Calculated properties

compound  space group  theory  result
KAmGeS4  P2_1, No. 4  r2SCAN+rVV10  K 3p PDOS per atom integrated over occupied states 6.0; centre of gravity of the occupied K 3p states with respect to the top of the valence band -13.33 eV; Am 6d PDOS per atom integrated over occupied states 1.9; Am 5f PDOS per atom integrated over occupied states 6.3; centre of gravity of the occupied Am 5f states with respect to the top of the valence band -0.80 eV; Ge 4s PDOS per atom integrated over occupied states 1.1
CsEuHgTe3  Cmcm, No. 63  r2SCAN+rVV10  Cs 5p PDOS per atom integrated over occupied states 6.0; centre of gravity of the occupied Cs 5p states with respect to the Fermi energy -8.30 eV; Eu 5d PDOS per atom integrated over occupied states 1.8; Eu 4f PDOS per atom integrated over occupied states 6.6; centre of gravity of the occupied Eu 4f states with respect to the Fermi energy -0.60 eV; Hg 5d PDOS per atom integrated over occupied states 9.9
La2NiN3  Immm, No. 71  r²SCAN  La 5d PDOS per atom integrated over occupied states 1.4; centre of gravity of the occupied La 5d states with respect to the Fermi energy -2.28 eV; La 4f PDOS per atom integrated over occupied states 0.2; centre of gravity of the occupied La 4f states with respect to the Fermi energy -1.55 eV; Ni 3d PDOS per atom integrated over occupied states 8.4; centre of gravity of the occupied Ni 3d states with respect to the Fermi energy -2.52 eV
CaMo2O7  P2_1, No. 4  r²SCAN  Mo 4d PDOS per atom integrated over occupied states 3.4; centre of gravity of the occupied Mo 4d states with respect to the top of the valence band -3.51 eV; O 2p PDOS per atom integrated over occupied states 4.8; centre of gravity of the occupied O 2p states with respect to the top of the valence band -1.89 eV
YCu2In  P6_3/mmc, No. 194  r²SCAN  Y 4d PDOS per atom integrated over occupied states 2.3; centre of gravity of the occupied Y 4d states with respect to the Fermi energy -2.26 eV; Cu 3d PDOS per atom integrated over occupied states 9.7; centre of gravity of the occupied Cu 3d states with respect to the Fermi energy -3.13 eV; In 5s PDOS per atom integrated over occupied states 1.2; centre of gravity of the occupied In 5s states with respect to the Fermi energy -6.05 eV
NbNiRuZn  F-43m, No. 216  r²SCAN  Nb 4d PDOS per atom integrated over occupied states 4.3; centre of gravity of the occupied Nb 4d states with respect to the Fermi energy -3.18 eV; Ni 3d PDOS per atom integrated over occupied states 8.8; centre of gravity of the occupied Ni 3d states with respect to the Fermi energy -2.58 eV; Ru 4d PDOS per atom integrated over occupied states 7.5; centre of gravity of the occupied Ru 4d states with respect to the Fermi energy -2.76 eV
K4Sb3  Cmcm, No. 63  r2SCAN+rVV10  K 3p PDOS per atom integrated over occupied states 6.0; centre of gravity of the occupied K 3p states with respect to the Fermi energy -14.80 eV; Sb 5s PDOS per atom integrated over occupied states 1.7; centre of gravity of the occupied Sb 5s states with respect to the Fermi energy -8.54 eV; Sb 5p PDOS per atom integrated over occupied states 4.0; centre of gravity of the occupied Sb 5p states with respect to the Fermi energy -1.60 eV
KPb2(CO3)2F  P6_3/mmc, No. 194  r2SCAN+rVV10  K 3p PDOS per atom integrated over occupied states 6.0; centre of gravity of the occupied K 3p states with respect to the top of the valence band -11.11 eV; Pb 6s PDOS per atom integrated over occupied states 1.9; centre of gravity of the occupied Pb 6s states with respect to the top of the valence band -5.15 eV; Pb 6p PDOS per atom integrated over occupied states 0.9; centre of gravity of the occupied Pb 6p states with respect to the top of the valence band -3.47 eV
La2CuSi2  C2/m, No. 12  r²SCAN  Si 3p PDOS per atom integrated over occupied states 3.0; centre of gravity of the occupied Si 3p states with respect to the Fermi energy -2.46 eV
Rb3Tl3SnO8  R-3m, No. 166  r²SCAN  Sn 5s PDOS per atom integrated over occupied states 0.7; centre of gravity of the occupied Sn 5s states with respect to the top of the valence band -5.63 eV; Sn 5p PDOS per atom integrated over occupied states 0.9; centre of gravity of the occupied Sn 5p states with respect to the top of the valence band -3.00 eV; O 2p PDOS per atom integrated over occupied states 5.0; centre of gravity of the occupied O 2p states with respect to the top of the valence band -1.69 eV
RaCo2(PO4)2·H2O  C2, No. 5  r2SCAN+U  Co 3d PDOS per atom integrated over occupied states 7.2; centre of gravity of the occupied Co 3d states with respect to the top of the valence band -2.25 eV; H 1s PDOS per atom integrated over occupied states 0.4; centre of gravity of the occupied H 1s states with respect to the top of the valence band -8.28 eV; P 3p PDOS per atom integrated over occupied states 1.0; centre of gravity of the occupied P 3p states with respect to the top of the valence band -5.41 eV
Sr4BiSe2  Cmcm  r2SCAN+rVV10  Bi 6s PDOS per atom integrated over occupied states 1.8; centre of gravity of the occupied Bi 6s states with respect to the top of the valence band -10.36 eV; Bi 6p PDOS per atom integrated over occupied states 4.9; centre of gravity of the occupied Bi 6p states with respect to the top of the valence band -1.81 eV; Se 4p PDOS per atom integrated over occupied states 5.4; centre of gravity of the occupied Se 4p states with respect to the top of the valence band -3.73 eV